Simulation summary

Calculations on RbIn2UBr6 (space group R3) with r²SCAN+U yield a mh* (ab plane) of 39 m0.

With DFT (r2SCAN), we obtain for Ba2GeO2S2 (space group P21/m, monoclinic) a hole effective mass along the b axis of 0.54 m0 and a c-axis hole effective mass of 3.7 m0.

Calculations on BaNiF5 (space group P212121) with r²SCAN+U yield a c-axis hole effective mass of 4.3 m0, a hole effective mass along the b axis of 4.7 m0 and an effective mass of holes in the a direction of 6.2 m0.

Calculations on TiO2 (space group Pbcn, orthorhombic) with DFT (r2SCAN) yield a hole effective mass along the b axis of 2.3 m0, an effective mass of holes in the a direction of 3.0 m0 and a c-axis hole effective mass of 13 m0. As measured, TiO2 (anatase, I41/amd) has a hole mass of 0.8 m_e (298 K) and a hole mass of 0.8 m_e.

With r²SCAN+U, we obtain for MnAl2Sb2P6O24 (space group R-3, rhombohedral) a mh* (ab plane) of 7.5 m0 and a c-axis hole effective mass of 5.3 m0.

With r²SCAN+rVV10, we obtain for GeH2I2 (space group C2/m, monoclinic) a hole effective mass along the b axis of 0.86 m0 and an effective mass of holes in the a direction of 0.92 m0.

Calculations on Na3Cd3ReO8 (space group R-3m) with DFT (r2SCAN) yield a mh* (ab plane) of 0.84 m0 and a c-axis hole effective mass of 17 m0.

Calculations on AcLiO2 (space group Cmcm, orthorhombic) with DFT (r2SCAN) yield a c-axis hole effective mass of 0.78 m0, an effective mass of holes in the a direction of 1.3 m0 and a hole effective mass along the b axis of 1.5 m0.

With r²SCAN+rVV10, we obtain for SrBaPBr (space group R3m, rhombohedral) a mh* (ab plane) of 2.9 m0 and a c-axis hole effective mass of 9.8 m0.

Calculations on C32H22Cd2N6O14 (space group P-1, triclinic) with r²SCAN+rVV10 yield a hole effective mass mh* at 2° from [010] of 6.0 m0 and a hole eff. mass (10° from bc-plane normal) of 27 m0.

With r²SCAN+rVV10, we obtain for C4H8N2O2 (space group Pbca) a c-axis hole effective mass of 1.8 m0, an effective mass of holes in the a direction of 2.3 m0 and a hole effective mass along the b axis of 4.1 m0.

With r²SCAN+rVV10, we obtain for CuDyBaTe3 (space group Cmcm, orthorhombic) an effective mass of holes in the a direction of 0.26 m0, a c-axis hole effective mass of 0.67 m0 and a hole effective mass along the b axis of 0.82 m0.

With r²SCAN+rVV10, we obtain for PuHg2Cl8 (space group P-1, triclinic) a hole eff. mass (7° from bc-plane normal) of 2.0 m0, a mh* at 19° from [01−1] of 4.3 m0 and a mh* at 12° from [011] of 6.7 m0.

With DFT (r2SCAN), we obtain for Na2Ta4O11 (space group R-3c) a mh* (ab plane) of 3.0 m0 and a c-axis hole effective mass of 8.6 m0.

With r²SCAN+rVV10, we obtain for AgYS2 (space group R-3m, rhombohedral) a mh* (ab plane) of 0.71 m0 and a c-axis hole effective mass of 0.62 m0.

Calculations on FeK2F6 (space group C2/m, monoclinic) with r²SCAN+U yield an effective mass of holes in the a direction of 2.7 m0 and a hole effective mass along the b axis of 17 m0.

Calculations on Rb2H2Cl3F (space group Fmm2) with DFT (r2SCAN) yield a hole effective mass along the b axis of 0.65 m0, a c-axis hole effective mass of 7.8 m0 and an effective mass of holes in the a direction of 16 m0.

Calculations on Ba4PoSe3 (space group Pmmm) with r²SCAN+rVV10 yield an effective mass of holes in the a direction of 0.34 m0, a c-axis hole effective mass of 0.84 m0 and a hole effective mass along the b axis of 1.4 m0.

Calculations on Ca10V3O24P3F2 (space group P-6, hexagonal) with DFT (r2SCAN) yield a c-axis hole effective mass of 36 m0.

Calculations on TcBaLi2Cl8 (space group P-1, triclinic) with r²SCAN+rVV10 yield an effective hole mass along a direction 3° from the a axis of 1.8 m0, a hole effective mass mh* at 3° from [010] of 9.5 m0 and a hole mass 2° off the ab-plane normal of 32 m0.

Calculations on AlInSr2Te5 (space group Cmc21, orthorhombic) with r²SCAN+rVV10 yield a c-axis hole effective mass of 0.52 m0, an effective mass of holes in the a direction of 1.8 m0 and a hole effective mass along the b axis of 3.2 m0.

With DFT (r2SCAN), we obtain for chalcocyanite (CuSO4) a c-axis hole effective mass of 2.6 m0, a hole effective mass along the b axis of 9.1 m0 and an effective mass of holes in the a direction of 18 m0.

With DFT (r2SCAN), we obtain for TlIrTeO6 (space group Imma) an effective mass of holes in the a direction of 1.6 m0, a hole effective mass along the b axis of 2.4 m0 and a c-axis hole effective mass of 3.6 m0.

With r²SCAN+rVV10, we obtain for HgClO4H (space group Pbcm, orthorhombic) a c-axis hole effective mass of 2.2 m0, a hole effective mass along the b axis of 3.5 m0 and an effective mass of holes in the a direction of 8.1 m0.